Computed values

- B2 GaCo in Pm-3m, (110) surface, 4.1 Å film: DFT (PBE) (remark: doubtful) density of states within about 0.2 eV of the Fermi energy 1.645 states/eV per atom
- NbWAl6 in P4/mmm, Zn-for-Al substitution (next to 8 Al and 4 W), 4.17% Zn: r2SCAN meta-GGA density of states within about 0.4 eV of the Fermi energy 0.312 states/eV per atom
- BiSbSe3 in R3m, free-standing 2D crystal, 1 layer: DFT-LDA CBM depth below vacuum 5.3 eV
- ZnSiO3 (zinc metasilicate) in C2/m, (001) surface plane, 5.5 Å film: MACE-MPA-0 (machine-learned potential) surface formation energy 0.8 J m-2